First-principles data

When an In atom (bonded to 6 O; to 5 O without the defect; 2.57 Å from the defect) at an O vacancy holding two H (charge +2; as one H on metal and a hydroxyl; the missing O was bonded to 1 In, 1 Ga and 1 Zn; nearest metals Ga at 1.7 Å, In at 2.3 Å, Zn at 2.4 Å, In at 3.3 Å and Zn at 3.4 Å) in amorphous In-Ga-Zn-O (In:Ga:Zn = 2:1:2) is calculated with r2SCAN (remark: not checked against measurements; a learned potential made the glass; without the cell's charged background, about 0.2 eV higher per unit of positive charge; with the core hole its sign may differ), the initial-state In 1s binding-energy shift (relative to its element's mean in the defect-free film) is -0.28 eV and the initial-state In 1s binding-energy shift (relative to the same atom without the defect) is 0.13 eV.